Simulation summary

Q: What does DFT-r2SCAN give for the neutral point defect Niᵢ in Sc₂NiAl₈ (P4/mmm, #123) (supercell of 44 atoms)?
A: The largest shift of a host atom is 0.039 Å.

Task: estimate the DFT-r2SCAN result for a neutral Ge vacancy (site 1 of 6) in Sn4Ge3 (P1) (28-atom cell).
Answer: largest shift of a host atom 2.344 Å